{"formula": "BaAg(SeO3)2", "sg": "C2/c, monoclinic", "xc": "r2SCAN", "formation energy per atom [eV/atom]": -1.26}
{"formula": "RaMg2Sb2", "sg": "P-3m1, trigonal", "xc": "HSE06", "calculated E_gap [eV]": 1.42}
{"formula": "BiNiTaO6", "sg": "P42nm", "xc": "r2SCAN+U", "valence-band separation E_v1 − E_v2 within the VBM spin channel [eV]": 0.00}
{"formula": "CaGe2 (calcium digermanide)", "sg": "P6_3mc, hexagonal", "xc": "r2SCAN", "plasma frequency [eV]": 1.49, "rms Fermi velocity ⟨v_F²⟩^(1/2) [×10⁵ m/s]": 4.50, "ρ·λ [×10⁻¹⁶ Ω m²]": 112, "lowest Drude plasma frequency [eV]": 1.42, "plasma frequency along the direction where it is highest [eV]": 1.53, "ρ_0λ along the best axis [×10⁻¹⁶ Ω m²]": 102}
{"formula": "C13H18N2O4S", "sg": "P-1, triclinic", "xc": "HSE06", "calculated lowest direct bandgap [eV]": 4.85, "calculated electronic band gap E_g with SOC included [eV]": 4.83}
{"formula": "Y4C2P", "sg": "Cmcm", "xc": "r2SCAN", "bulk modulus B_0 [GPa]": 100}
{"formula": "Li2BeGeS4", "sg": "I-4, tetragonal", "xc": "r2SCAN", "CBM effective mass [mₑ]": 0.95}
{"formula": "IrPt2Ag", "sg": "R-3m, rhombohedral", "xc": "r2SCAN", "plasma frequency [eV]": 5.89, "rms Fermi velocity ⟨v_F²⟩^(1/2) [×10⁵ m/s]": 5.42, "ρ·λ [×10⁻¹⁶ Ω m²]": 8.28, "lowest Drude plasma frequency [eV]": 3.80, "plasma frequency along the direction where it is highest [eV]": 6.69, "ρ_0λ along the best axis [×10⁻¹⁶ Ω m²]": 6.36}